Simulation summary

scalar-relativistic PBE0 predicts that a single gas-phase pair of neutral Rh and Pb atoms (lowest state found, impact parameter b = 0, vs. E_cm) (remark: not checked against measurements) has a distance of closest approach (at 1000 eV) of 0.754 Å and a distance of closest approach (at 3000 eV) of 0.554 Å.

transition-state theory on ωB97M-V//r2SCAN+rVV10 predicts that bis(2,4-dimethylpentadienyl)ruthenium adsorbed on a-Si3N4 with 4.3 NH2/nm² and 4.3 NH/nm² (1.16 nm² supercell) (remark: not checked against measurements; one patch of a glass that a learned potential made; the slab has a lower form) has a Arrhenius activation energy of molecular desorption (250 °C) of 0.91 eV, a log10 of the rate constant of molecular desorption in s⁻¹ (150 °C) of 6.9, a log10 of the rate constant of molecular desorption in s⁻¹ (250 °C) of 9.0, a log10 of the rate constant of molecular desorption in s⁻¹ (350 °C) of 10.3 and a log10 of the rate constant of molecular desorption in s⁻¹ (450 °C) of 11.3.

r2SCAN+rVV10//PBE0-D3(BJ) gives the gas-phase reaction CH3N(CH3)CHCH2 → CH3NCHCH2 + CH3 a reaction enthalpy at 298 K of 253.8 kJ/mol.

LAK on r2SCAN geometries predicts that SiGe (F-43m) at a substitutional C doping level of 7.3×10²⁰ cm⁻³ (Ge-site dopant fraction x = 3.12%) (atomically ordered alloy, neutral dopants on a regular lattice, r2SCAN cell of the dopant-free crystal, SOC off) (remark: not checked against measurements) has an energy of the conduction valley at L relative to the band edge (undoped host) of 0.451 eV and a change on doping in the energy of the conduction valley at L relative to the band edge of -0.031 eV.

r2SCAN+rVV10 predicts that the band of the bend of OH bonded to two Hf (mixed with the skeletal bend at OH bonded to two Hf; symmetric Hf-O stretch of OH bonded to two Hf; the 5th highest in wavenumber of 5 such; 2 modes per cell) at the reacting site after the step O-H* + HfBr4 → O-HfBr3* + HBr on hydroxyl-terminated monoclinic HfO2(-111) with 2.3 terminal and 2.3 bridged OH per nm² (cell area 1.3 nm²) (remark: such values missed their lab check in r2SCAN+rVV10; the product may have lower forms; less sure, as it couples to atoms that were held) has a harmonic wavenumber of the band's lowest mode of 487 cm-1 and a harmonic wavenumber of the band's highest mode of 491 cm-1.

r2SCAN-D4//ωB97X-D3(BJ) predicts that the gas-phase dissociative electron attachment e⁻ + Hf(NEtMe) → Hf + NEtMe⁻ (remark: not checked against measurements; an atom's spin-orbit lowering may be too small) has a thermochemical threshold energy at 0 K of 3.31 eV.

HSE06+rVV10 on r2SCAN+rVV10 geometries predicts that Mo (single atom) / free-standing pristine 1L 1T-SnS2 (initial adsorption site, periodic layer of 48 atoms per supercell) (remark: the spin state depends on the k-mesh) has a highest filled level relative to the vacuum (on the atom's side) of -5.41 eV and a lowest empty level relative to the vacuum (on the atom's side) of -4.91 eV.

hybrid DFT (HSE06) predicts that interstitial H near the interface of pseudomorphic Si on Si0.75Ge0.25(001) (Si0.75Ge0.25, 8.2 Å from interface 1, bonding to Si: 2 at charge +1, 1 at charge -1) (remark: one site in one model; this method missed its lab check; includes rebonding) has a mass-weighted displacement ΔQ between the charge states (+1/-1) of 5.4 amu^½ Å.

hybrid DFT (HSE06) gives O-deficient site (V_O) with 2 F added, close to the a-SiO2/a-InGaZnO4 interface (within non-crystalline InGaZnO4, 1.3 Å from interface no. 1) (remark: one site in one model; a lower structure may be missing; not checked against measurements) a binding energy (positive if bound) relative to 2 separate atoms of interstitial F 5.1 Å into the amorphous InGaZnO4 (Fermi level at the VBM of amorphous InGaZnO4) of -3.73 eV, a binding energy (positive if bound) relative to 2 separate atoms of interstitial F 5.1 Å into the amorphous InGaZnO4 (Fermi level at mid-gap of amorphous InGaZnO4) of 1.52 eV and a binding energy (positive if bound) relative to 2 separate atoms of interstitial F 5.1 Å into the amorphous InGaZnO4 (Fermi level at the CBM of amorphous InGaZnO4) of 2.33 eV.

RPBE//r2SCAN+rVV10 predicts that the reaction O-H* + Si(OMe)4 → O-Si(OMe)3* + MeOH (first ligand exchange) on non-crystalline SiO2 with 4.1 surface OH per nm² (1.45 nm² surface cell) (remark: r2SCAN+rVV10 missed its lab check on barriers; a higher saddle may lie on the way; one patch of a glass that a learned potential made) has an activation barrier (from the adsorbed state) of 1.46 eV, a transition-state energy (relative to the separated reactants) of 1.33 eV and a reverse barrier (from the adsorbed products) of 1.20 eV.

hybrid DFT (HSE06) predicts that Fe incorporated on the Zr sublattice in m-zirconium(IV) oxide (charge +1, spin 5/2, about C1 symmetry, nucleus: O with 1 Fe at 1.97 Å and 3 Zr at 2.21 to 2.36 Å, 1.97 Å from the atom with the most spin) has a principal ¹⁷O hyperfine value (smallest in size) of 0.20 MHz, a principal ¹⁷O hyperfine value (middle in size) of -3.83 MHz, a principal ¹⁷O hyperfine value (largest in size) of -5.20 MHz and a core-polarization part of the isotropic ¹⁷O hyperfine coupling of -0.15 MHz.

ωB97M-V//ωB97X-D3(BJ) gives the gas-phase dissociation SiCl3 → SiCl2 + Cl (remark: not checked against measurements) a bond dissociation energy at 0 K of 2.70 eV.

rev-vdW-DF2 gives CH3NH adsorbed on Co/Si-terminated CoSi2(110) a net Bader charge on the adsorbate of -0.77 e, a work function change on adsorption (one adsorbate per 1.21 nm²) of -0.55 eV and a highest harmonic wavenumber of the adsorbate of 3271 cm-1.

DFT (PBEsol) gives silicon-alloyed rutile TiO2 containing 1 Si in place of Ti per 8 formula units ((110) epi layer, fully strained to MoO2, sp. gr. Cm, ideal rutile cell setting, a ≤ b) (remark: not checked against measurements; for one orientation of the dopants) a lattice constant a of 4.707 Å, a lattice constant b of 4.707 Å, a lattice constant c of 2.773 Å, a volume per formula unit of 30.67 Å³ and a largest deviation of a cell angle from 90° of 3.1 degrees.

DFT (r2SCAN) gives a substitutional N impurity adjacent to a C interstitial in diamond cubic elemental silicon (charge -1, C1 symmetry, local vibrational mode: the 5th highest of 5) a share of the mode's kinetic energy (on the defect's C) of 0.75, a share of the mode's kinetic energy (on a Si 2.00 Å from the defect's C, the higher in share of 2 such) of 0.11, a share of the mode's kinetic energy (on a Si 1.75 Å from the defect's N) of 0.03, a share of the mode's kinetic energy (on a Si 1.96 Å from the defect's C) of 0.03, a share of the mode's kinetic energy (on a Si 2.00 Å from the defect's C, the lower in share of 2 such) of 0.03 and an angle of the motion from a ⟨110⟩ direction (for the defect's C) of 16 degrees.

rev-vdW-DF2 gives adsorbed CH2NCH2 on Ni/Si-terminated NiSi(111) a shortest bond from adsorbate C to surface Si of 1.97 Å, a shortest bond from adsorbate N to surface Si of 1.82 Å, a C-H bond length within the adsorbate of 1.10 Å and a longest C-N bond length within the adsorbate of 1.45 Å.

CCSD(T)//ωB97X-D3(BJ) predicts that Cl atom elimination from B2Cl4 upon gas-phase electron capture to leave the BCl2BCl⁻ anion (parent molecule: diboron tetrachloride) (remark: not checked against measurements; a ground state's spin is unsure) has a thermochemical threshold energy at 0 K of 3.16 eV.

rev-vdW-DF2//r2SCAN+rVV10 gives the reaction [C11H19O2]* + Ru(tmm)(CO)3 → [C11H19O2]Ru(tmm)(CO)2* + CO (Ru(tmm)(CO)3 = tricarbonyl(trimethylenemethane)ruthenium) at a full inhibitor layer of 2,2,6,6-tetramethyl-3,5-heptanedione (enol) (bound by Hthd → C11H19O2* + ½ H2; 1.9 per nm²) on clean Ru(0001) (1.57 nm² supercell) (remark: not checked against measurements; an unconfirmed saddle) a transition-state energy (relative to the separated reactants) of 1.58 eV and an activation barrier (from the adsorbed state) of 2.04 eV.

r2SCAN+rVV10//rev-vdW-DF2 predicts that SiH3Br_ads on molybdenum (110) (remark: the same calculation in rev-vdW-DF2 missed its lab check; some starts fell apart, so it may be short-lived) has an adsorption energy (negative if bound) of -2.87 eV and a formation energy (against SiH4(g), HBr(g) and H2(g)) of -3.65 eV.

RPBE on rescaled r2SCAN geometries gives a suspended (100)-oriented film, 3.14 nm in thickness, of cubic Ir-Al compound IrAl in Pm-3m (thickness 21 atomic layers, two Al-terminated surfaces, T = 300 K, I ∥ [011]) (remark: not checked against measurements) a ballistic conductance per width (Fermi level shifted by -0.2 eV) of 11.9 G₀/nm, a ballistic conductance per width (Fermi level shifted by -0.1 eV) of 13.1 G₀/nm, a ballistic conductance per width (Fermi level shifted by +0.1 eV) of 17.0 G₀/nm and a ballistic conductance per width (Fermi level shifted by +0.2 eV) of 21.6 G₀/nm.

B2GP-PLYP-D3(BJ)//ωB97X-D3(BJ) predicts that RuF(CO)3⁻ formation from gaseous RuF(CO)4 by electron-induced dipolar dissociation with loss of CO⁺ (remark: not checked against measurements) has a thermochemical threshold energy at 0 K of 12.00 eV.

r2SCAN+rVV10 gives the reaction H(g) + Cl* → HCl(g) (abstraction by a radical) at a surface Si atom on Cl-covered Si0.5Ge0.5(001)-2×1, strained to the lattice of Si (−2.0%) (2.36 nm² cell) (remark: not checked against measurements; one random arrangement of the alloy) an adsorption energy before reaction (negative if bound) of -0.04 eV, a reaction energy (from the separated reactants to the separated products) of -0.36 eV, a reaction energy (from the separated reactants to the adsorbed products, before desorption) of -0.63 eV and a desorption energy of the gaseous product of 0.26 eV.

DFT (PBEsol) gives wurtzite GaN with 16.7% Lu on the cation sublattice (Ga40Lu8N48 SQS (one configuration), (0001) film strained biaxially by -2%, homogeneous +P to -P or reverse switching through the layered hexagonal structure) (remark: not checked against measurements) a switching barrier of 523.6 meV per formula unit, an energy of the reversed state relative to the start, with the dopants left in place of 2.0 meV per formula unit and a spontaneous polarization (half the charge switched along c) of 132.1 μC/cm².

DFT (r2SCAN) gives an O atom (bonded to 1 Ga and 2 Zn at 1.79 to 1.94 Å) (the lower in coupling of 2 such) in amorphous In-Ga-Zn oxide (In:Ga:Zn = 1:3:2) (defect-free, quenched sample 2) (remark: such values missed their lab check; a learned potential made the glass) a quadrupole coupling C_Q of ¹⁷O of 4.44 MHz and a field-gradient asymmetry η of 0.75.